When a neutral Fe vacancy (VFe) in AlCoFe$_{3}$Si$_{3}$ (space group R3) is calculated with r²SCAN, the change in total supercell magnetisation on introducing a vacancy is -1.75 Bohr magnetons. We ran r²SCAN on a neutral Fe vacancy (VFe) in Fe$_{3}$Mn (space group P4/mmm) and found that its change in total supercell magnetisation on introducing a vacancy is 3.03 Bohr magnetons.